First-principles data

We ran LAK on r2SCAN geometries on a hydroxyl's H at interstitial H (charge -1; with two electrons trapped on metals) in amorphous In-Ga oxide (In:Ga = 2:1) (remark: such values missed their lab check, which had only other elements; a learned potential made the glass; most sites may ionize in a larger cell; some sites aren't minima in HSE06; some sites include a lasting rearrangement of the glass; most sites are probably less stable than at charge +1) and found that its ²H nuclear quadrupole coupling constant C_Q (mean absolute value, 33 sites) is 0.240 MHz, its ²H C_Q magnitude (min. of 33 sites) is 0.151 MHz, its largest ²H NMR quadrupolar coupling magnitude C_Q in a set of 33 sites is 0.297 MHz, its ²H C_Q magnitude std. dev. (1σ, 33 sites) is 0.042 MHz, its mean magnitude of the nuclear quadrupole coupling constant C_Q of ²H over the 5 sites whose O is bonded to 2 In is 0.271 MHz and its ²H C_Q magnitude (mean of the 10 sites on O bonded to 2 In and 1 Ga) is 0.231 MHz.